Computed values

compound & symmetry & case & method & result \\
\hline
TiN & Fm-3m & interstitial Cr & r²SCAN & QTAIM atomic charge q(Cr) 0.74 e; atomic magnetic moment of chromium 0 Bohr magnetons; Ω_rel 17.9 Å³; closest Cr-N contact 1.85 Å; closest Cr-Ti contact 1.93 Å \\
Cr adatom on freestanding pristine 1H-MoS2 monolayer, biaxially stretched by 2% & - & at its final position after adsorption & r2SCAN+rVV10 & Bader effective charge of Cr, positive for electron loss 0.96 e; shortest Cr–S distance d_min 2.37 Å; shortest Cr–Mo distance d_min 2.89 Å \\